Hydrogen interstitial at the Zn-core 30-degree Shockley partial in zinc telluride (F-43m, #216) (Burgers vector 1/6⟨112⟩, line along ⟨110⟩, glide plane (111), core structure: glide set, unreconstructed, one defect per 17.3 Å of line) was studied in r2SCAN meta-GGA, where its distance between hydrogen and its closest atom in the bulk, charge +1 equals 1.69 Å and its q_Löwdin(H), bulk, defect charge +1 equals -0.10 e.